When the band of the symmetric C-H stretch of CH3 bonded to N (2 modes per cell) at the reacting site after the step O-H* + SiMe2(NMe2)2 → O-SiMe(NMe2)2* + CH4 on a-SiO2 (4.1 OH/nm²) (1.5 nm² cell) is calculated with r2SCAN+rVV10 (remark: such values missed their lab check in r2SCAN+rVV10; one small patch, and a learned potential made the glass; the product may have lower forms), the harmonic wavenumber of the band's lowest mode is 2971 cm-1 and the harmonic wavenumber of the band's highest mode is 2977 cm-1.
We ran r2SCAN+rVV10 on the band of the bend of SiH bonded to three Si (4 modes per cell) at the reacting site before the step SiH2Cl2(g) → SiH2Cl* + Cl* (at two bonded surface atoms (bare Si and bare Si)) on otherwise H-terminated Si(110) (1.3 nm² cell) and found that its harmonic wavenumber of the band's lowest mode is 605 cm-1 and its harmonic wavenumber of the band's highest mode is 642 cm-1.